Calculated properties

Task: estimate the LAK with a full core hole on r2SCAN geometries result for an O atom (neighbours Ga at 1.85 Å (which has 4 O), Ga at 1.93 Å (5 O), Ga at 1.93 Å (5 O); 3.09 Å from the defect) at an O vacancy (charge 0; the missing O was bonded to 3 Ga; nearest metals Ga at 1.6 Å, Ga at 1.7 Å, Ga at 2.3 Å, Ga at 2.9 Å and Ga at 3.1 Å) in amorphous InGaO_x (In/Ga = 1/2) (1 eV broadening, energy scale calibrated to ZnO's measured peak) (remark: not checked against measurements; a learned potential made the glass).
Answer: peak cross-section of the O K-edge absorption (1st of 3 peaks) 1.00 Mb, peak cross-section of the O K-edge absorption (2nd of 3 peaks) 0.58 Mb and peak cross-section of the O K-edge absorption (3rd of 3 peaks) 0.48 Mb